DFT results

quartz (silica) (space group P3221), F at an interstitial site, charge 0, spin 1/2, about C1 symmetry, nucleus: Si with 4 O at 1.59 to 1.62 Å, 3.63 Å from the atom with the most spin / PBEsol on HSE06 geometries (remark: the isotropic part lacks core polarization) / Fermi-contact hyperfine coupling a for silicon-29: -8.85 MHz / silicon-29 dipolar hyperfine coupling constant (A∥ − A_iso)/2: -1.81 MHz